Computed values

fragmentation of surface-bound Ni(PF<sub>3</sub>)<sub>4</sub> into surface-bound Ni(PF<sub>3</sub>)<sub>3</sub> and PF<sub>3</sub> on NiAl(110) with Al/Ni termination and a pre-existing Ni adlayer of 21.9 atoms nm⁻², A = 1.64 nm² | harmonic transition-state theory on r²SCAN+rVV10//rev-vdW-DF2 (remark: the same calculation in rev-vdW-DF2 missed its lab check on clean surfaces' barriers; may include the slab's own magnetism; the program warned about an electronic state; only an estimate, as no saddle converged; may be too fast, as any rise to the separated fragments isn't counted; further bonds break past the saddle) | log10 k<sub>f</sub>(200 °C) in s⁻¹: 8.6 | log10 k<sub>f</sub>(300 °C) in s⁻¹: 9.0 | log10 k<sub>f</sub>(400 °C) in s⁻¹: 9.3 | base-10 logarithm of the reactive sticking coefficient at 300 °C: -2.0
single Co adatom on one layer of pseudomorphic Ru on Mo(110) | r²SCAN+rVV10 (remark: the adatom is partly embedded, or the surface buckles under it; probably depends on the cell's size; the added element's arrangement is assumed) | minimum adatom–Ru distance in the ground-state adsorption geometry: 2.37 angstrom | h<sub>ad</sub> at the global-minimum site (zero at the clean surface's outermost atom): 1.20 angstrom | Bader charge at the lowest-energy site: 0.11 e | adatom local spin magnetic moment, magnitude, by Hirshfeld analysis at the energetically most favourable site: 2.15 μ_B
surface reaction CH<sub>2</sub>C(C)O* → CH<sub>2</sub>CC* + O* over η2-CuAl(001) (Al/Cu termination, b < c < a setting) | optB88-vdW//rev-vdW-DF2 (remark: not checked against measurements) | reaction energy with each species adsorbed separately: -0.22 eV
alpha-Al2O3 in R-3c, Ca on Al's site next to interstitial H, charge -1, spin 1/2, about C1 symmetry, nucleus: O with 3 Al at 1.84 to 1.92 Å, 1 H at 2.00 Å and 1 Ca at 2.29 Å, 2.0 Å from the atom with the most spin | r²SCAN on HSE06 geometries (remark: this charge is never the stable one) | oxygen-17 quadrupole coupling constant (QCC): 3.17 MHz | N↑ − N↓ in the atom's Voronoi cell: 0.077 electrons
gallium phosphide GaP in F-43m, Cu_Ga at the P core of the 30° Shockley partial dislocation, Burgers vector 1/6⟨112⟩, line along ⟨110⟩, glide plane (111), core structure: glide set, with its core atoms paired along the line, one defect per 15.4 Å of line | DFT-r2SCAN (remark: this method missed its lab check in Si; includes the potential of a charged line, which depends on the cell) | binding energy to the dislocation in charge state -2 (positive = attractive): 0.70 eV | binding energy to the dislocation in charge state -1 (positive = attractive): 0.88 eV
β-Si3N4 in P63/m, Mg on Si's site next to Si on N's site, on the N site with 3 Si neighbours at a mean 1.74 Å, net spin 1 μB at charge +2 and 0 μB at charge +1, in a metastable form at charge +1 | HISS (remark: it has rearranged away from the named sites; a lower electronic state was found; such values missed their lab check) | Franck–Condon relaxation energy in charge state +2 after a vertical transition from charge state +1: 0.99 eV | Huang–Rhys factor in charge state +2, starting from the geometry of charge state +1: 26 | accepting-mode phonon energy ħΩ for charge state +2, along the +2/+1 configuration coordinate: 32 meV | Franck–Condon relaxation energy in charge state +1 after a vertical transition from charge state +2: 0.96 eV | Huang–Rhys factor in charge state +1, starting from the geometry of charge state +2: 21 | accepting-mode phonon energy ħΩ for charge state +1, along the +2/+1 configuration coordinate: 38 meV
the gas-phase abstraction Ta(CH3)3Cl2 + GeH3 → Ta(CH3)3Cl + GeH3Cl | PBE0-D3(BJ)//ωB97X-D3(BJ) (remark: the same calculation in ωB97M-V missed its lab check on activation energies; a structure keeps a stray imaginary mode; strong spin-orbit coupling is left out) | 298 K activation enthalpy for the doublet channel measured from the separated-reactant asymptote: 19.9 kJ mol⁻¹
gallium aluminum phosphide GaAl<sub>3</sub>P<sub>4</sub> in P-43m, Si<sub>P</sub> center, ordered alloy | r²SCAN with HSE06 band edges (remark: such peaks were too low in GaN; this method missed its lab check on levels) | emission maximum assuming radiative electron capture by a center of charge 0: 1.30 eV